DFT results

| Compound | Space group | Functional | Result |
|---|---|---|---|
| C16H9MnO6 | P-1 | r²SCAN+rVV10 | calculated bandgap energy 2.5 eV |
| KIr2As2 | I4/mmm | r2SCAN meta-GGA | plasma frequency 3.43 eV; rms Fermi velocity ⟨v_F²⟩^(1/2) 6.21 ×10⁵ m/s; ρ0 × λ 26.3 ×10⁻¹⁶ Ω m²; minimum plasma energy ħω_p 1.68 eV; Drude plasma energy (maximum over directions) 4.02 eV; ρ0λ along the best axis 19.1 ×10⁻¹⁶ Ω m² |
| C10H7NS | P-1 | r²SCAN+rVV10 | 11 component of the elastic stiffness tensor in Voigt notation 16.3 GPa; 12 component of the elastic stiffness tensor in Voigt notation 8.6 GPa; 13 component of the elastic stiffness tensor in Voigt notation 6.7 GPa; 22 component of the elastic stiffness tensor in Voigt notation 15.6 GPa; 23 component of the elastic stiffness tensor in Voigt notation 6.0 GPa; 33 component of the elastic stiffness tensor in Voigt notation 31.2 GPa |
| Nb2Pd9Te | P4/mmm | r2SCAN meta-GGA | average interband ε₂ between 800 and 2500 nm 41 |
| NbCrMnGa | F-43m | r2SCAN meta-GGA | opaque-surface solar absorptance α_sol 45 %; T_vis of a 10 nm film 13 %; average interband ε₂ between 800 and 2500 nm 26 |
| WRu3 | Pmmn | r2SCAN meta-GGA | bulk modulus K 333 GPa |
| LaCo2Cu | R-3m | r2SCAN meta-GGA | volume 18 Å³ per atom |
| CrPt2Cu | P4/mmm | r2SCAN meta-GGA | imaginary part of the interband dielectric function at 0.5 eV 59; imaginary part of the interband dielectric function at 0.75 eV 51; imaginary part of the interband dielectric function at 1 eV 45; imaginary part of the interband dielectric function at 1.25 eV 29; imaginary part of the interband dielectric function at 1.5 eV 31; imaginary part of the interband dielectric function at 2 eV 29 |